## vanadium cobalt palladium nitride VCo$_2$PdN (P4/mmm)
PET-OMat-S (machine-learned potential) results
lowest optical phonon frequency at Γ (imaginary shown as negative): 32.75 cm^-1

## Ca2ScTaO6 (Fm-3m)
SevenNet-0 (machine-learned potential) results
cell volume per atom: 13.1 Å^3/atom

## Co3Pt5 (P4/mmm)
DFT (PBEsol) results
remark: without LO-TO splitting
highest-frequency Γ mode without LO–TO splitting: 264 cm^-1

## K2LiAlH6 (Fm-3m)
DFT (PBEsol) results
cell volume per atom: 11.5 Å^3/atom

## tetragonal WO$_3$ (P4/ncc), uniaxial [001] strain of +1.5%
TPSSh results
calculated band gap: 1.84 eV
lab value: unstrained WO3 (phase not stated): band gap = 2.8 eV (indirect, approximate)

## iron carbide Fe$_3$C$_2$ (Cmcm)
SevenNet-l3i5 (machine-learned potential) results
remark: without LO-TO splitting
highest-frequency Γ mode without LO–TO splitting: 668 cm^-1

## Hf4Se7Te (P3m1), -4.5% biaxial strain in the (0001) plane, other dimensions held
DFT-LDA results
density of states N(E) averaged over approximately E$_F$ ± 0.4 eV: 0.199 states/eV per atom

## aluminum indium chromium oxide AlInCr$_2$O$_8$ (P-3m1)
r2SCAN meta-GGA results
lowest optical phonon frequency at Γ (imaginary shown as negative): -41.38 cm^-1

## Fe2AuCo2NiGa2 (P-4m2)
r2SCAN meta-GGA results
remark: doubtful: it relaxed to a cell whose proportions differ from the given one's by over 8%
cell volume per atom: 12.7 Å^3/atom

## CsRb3Mg2Sn2 (Pm)
PET-OMAD-S (machine-learned potential) results
lowest optical phonon frequency at Γ (imaginary shown as negative): 40.64 cm^-1

## strontium calcium magnesium hydride SrCaMgH$_6$ (P3m1)
PET-MAD-S 1.6 (machine-learned potential) results
elastic stiffness constant C$_{44}$: 41.02 GPa
Poisson's ratio from the Hill-averaged bulk and shear moduli: 0.206
isotropic aggregate V$_P$: 6.079 km/s
aggregate shear-wave velocity V$_S$: 3.697 km/s
elastic Debye temperature θ$_D$: 542.6 K

## Y$_2$MnCo$_3$ intermetallic (R-3m)
N12 results
density of states N(E) averaged over approximately E$_F$ ± 0.2 eV: 0.985 states/eV per atom
spin polarisation near the Fermi level: -2.07 %
maximum site-projected spin moment: 2.155 μ_B